Simulation summary

[transition-state theory on r2SCAN+rVV10 (no better than guessing on published processes)] bare W(110) vs. a-SiO2 (4.1 OH/nm²), initial uptake of bis(cyclopentadienyl)dimethylhafnium after the inhibitor acetylacetone (enol) (100 Pa; a layer with a one-molecule gap in each cell wherever it stays), precursor pressure at the surface 10 Pa (remark: this method missed its lab check on sticking probabilities; first steps on ideal surfaces, not a film's selectivity; one patch of a glass that a learned potential made; the limits are for a further step that takes 1 s or no time; the slab has a lower form; this approach missed its lab check on selectivity; uptake on W(110) is rough): lower limit of log10 of the uptake-rate ratio W(110)/SiO2 at 250 °C = -10.2, lower limit of log10 of the uptake-rate ratio W(110)/SiO2 at 350 °C = -11.5, upper limit of the log10 uptake-rate ratio W(110)/SiO2 at 250 °C = 0.0, upper limit of the log10 uptake-rate ratio W(110)/SiO2 at 350 °C = 0.3